{"compound": "In5AlN3P3", "space_group": "P3m1, no. 156", "system": "+3.6% shear strain between [0001] and [1-100]", "method": "PET-OMat-S (machine-learned potential)", "remark": "without LO-TO splitting", "maximum zone-center phonon frequency (no LO-TO splitting) [1/cm]": 665}
{"compound": "Sb2S2Te", "space_group": "R-3m, no. 166", "method": "PBEsol+D3", "remark": "without LO-TO splitting", "maximum zone-center phonon frequency (no LO-TO splitting) [1/cm]": 266}
{"compound": "Ti2NbC", "space_group": "C2/m, no. 12", "method": "HSE", "remark": "without LO-TO splitting", "maximum zone-center phonon frequency (no LO-TO splitting) [1/cm]": 666}
{"compound": "In6NP5", "space_group": "Pmm2, no. 25", "method": "PET-OMat-S (machine-learned potential)", "remark": "without LO-TO splitting", "maximum zone-center phonon frequency (no LO-TO splitting) [1/cm]": 467}
{"compound": "hafnium trisulfide", "space_group": "P21/m, no. 11", "system": "+3% uniaxial strain along [100]", "method": "PET-OMat-S+D3(BJ) (machine-learned potential)", "remark": "without LO-TO splitting", "maximum zone-center phonon frequency (no LO-TO splitting) [1/cm]": 516, "experiment": "unstrained HfS3 (ZrSe3 type, P21/m): highest zone-centre phonon = 525 cm⁻¹ (Bu mode, S-S pair stretch, infrared transmission)"}
{"compound": "rhombohedral bismuth", "space_group": "R-3m, no. 166", "method": "GGA-PBEsol", "remark": "without LO-TO splitting", "maximum zone-center phonon frequency (no LO-TO splitting) [1/cm]": 98, "experiment": "highest zone-centre phonon = 90 cm⁻¹ (rhombohedral, single crystal, 300 K, Raman scattering)"}
{"compound": "Ca6PtO8", "space_group": "Fm-3m", "method": "PET-OMat-S (machine-learned potential)", "remark": "without LO-TO splitting", "maximum zone-center phonon frequency (no LO-TO splitting) [1/cm]": 500}
{"compound": "GaAlPSb", "space_group": "P3m1, no. 156", "method": "r²SCAN", "remark": "without LO-TO splitting", "maximum zone-center phonon frequency (no LO-TO splitting) [1/cm]": 379}
{"compound": "scandium oxysulfide", "space_group": "P-3m1, no. 164", "method": "GGA-PBEsol", "remark": "without LO-TO splitting", "maximum zone-center phonon frequency (no LO-TO splitting) [1/cm]": 506}
{"compound": "Au3Ag2In", "space_group": "P-6m2, no. 187", "system": "+0.75% shear strain between [11-20] and [0001]", "method": "GGA-PBEsol", "remark": "without LO-TO splitting", "maximum zone-center phonon frequency (no LO-TO splitting) [1/cm]": 168}
{"compound": "Sn2AsS", "space_group": "R-3m, no. 166", "method": "SevenNet-0 (machine-learned potential)", "remark": "without LO-TO splitting", "maximum zone-center phonon frequency (no LO-TO splitting) [1/cm]": 148}
{"compound": "LaY2In", "space_group": "P4/mmm, no. 123", "method": "GGA-PBEsol", "remark": "without LO-TO splitting", "maximum zone-center phonon frequency (no LO-TO splitting) [1/cm]": 144}
{"compound": "GeHfO3", "space_group": "P21/m, no. 11", "method": "PET-OMAD-S (machine-learned potential)", "remark": "without LO-TO splitting", "maximum zone-center phonon frequency (no LO-TO splitting) [1/cm]": 665}
{"compound": "NbRuPtAl", "space_group": "I-4m2, no. 119", "method": "HSE", "remark": "without LO-TO splitting", "maximum zone-center phonon frequency (no LO-TO splitting) [1/cm]": 324}
{"compound": "Mg2SnO4", "space_group": "Cmc21", "system": "at 5 GPa", "method": "r2SCAN+D3(BJ)", "remark": "without LO-TO splitting", "maximum zone-center phonon frequency (no LO-TO splitting) [1/cm]": 736}
{"compound": "fluorite-type cobalt disilicide", "space_group": "Fm-3m, no. 225", "method": "HISS", "remark": "without LO-TO splitting", "maximum zone-center phonon frequency (no LO-TO splitting) [1/cm]": 363}
{"compound": "magnesium telluride", "space_group": "R3m, no. 160", "system": "+1% biaxial strain in the (0001) plane", "method": "GGA-PBEsol", "remark": "without LO-TO splitting", "maximum zone-center phonon frequency (no LO-TO splitting) [1/cm]": 265}
{"compound": "In2GaAl2As5", "space_group": "R3m, no. 160", "system": "at 1 GPa", "method": "PET-OMat-S (machine-learned potential)", "remark": "without LO-TO splitting", "maximum zone-center phonon frequency (no LO-TO splitting) [1/cm]": 362}
{"compound": "Sr2ScAuO6", "space_group": "Fm-3m, no. 225", "method": "HSE", "remark": "without LO-TO splitting", "maximum zone-center phonon frequency (no LO-TO splitting) [1/cm]": 811}
{"compound": "RhNi7", "space_group": "Fm-3m, no. 225", "method": "HSE", "remark": "without LO-TO splitting", "maximum zone-center phonon frequency (no LO-TO splitting) [1/cm]": 288}
{"compound": "Ag5InF8", "space_group": "I-4", "method": "r²SCAN", "remark": "without LO-TO splitting", "maximum zone-center phonon frequency (no LO-TO splitting) [1/cm]": 419}
{"compound": "vanadium pentafluoride", "space_group": "P4/n, no. 85", "system": "at 6 GPa", "method": "rVV10", "remark": "without LO-TO splitting", "maximum zone-center phonon frequency (no LO-TO splitting) [1/cm]": 749}
{"compound": "CdSn4Se5", "space_group": "I4/m, no. 87", "method": "GGA-PBEsol", "remark": "without LO-TO splitting", "maximum zone-center phonon frequency (no LO-TO splitting) [1/cm]": 137}
{"compound": "Nb2WTiC4", "space_group": "Cm, no. 8", "method": "GGA-PBEsol", "remark": "without LO-TO splitting", "maximum zone-center phonon frequency (no LO-TO splitting) [1/cm]": 643}